DFT results

Calculations on Zn8Sn3GeO16 (space group No. 8) with r2SCAN (remark: doubtful) yield a hole effective mass (harmonic mean over directions) of 1.211 m0.